## pristine monoclinic ZrO<sub>2</sub>(-111), surface Zr atom (bonded to 7 O, and to F of the adsorbate; 1.4 Å below the adsorbate-free surface's top heavy atom) beside reacted CF2 (split into CF (on O and Zr) and F (on Zr)), coverage 0.75 × 10¹⁴ cm⁻²
HSE06 ΔSCF on r2SCAN+rVV10 geometries results
remark: its lab check passed, but had no case like this; other products may be lower; less sure for a transition metal in a compound
Zr 3d5/2 CLS relative to the substrate component: -0.24 eV